First-principles data

Fe3Cu2Co2 (space group C2/m) (on the lattice of Ru3Cu2Co2) was studied in r²SCAN, where its net spin moment equals 1.81 Bohr magnetons per atom.
Within TASK, Te2Se (space group P6_3mc, #186) (-1.5% uniaxial strain along [0001]) (remark: doubtful) is found to have a harmonic average of the effective mass of holes over crystal directions of 0.312 m₀.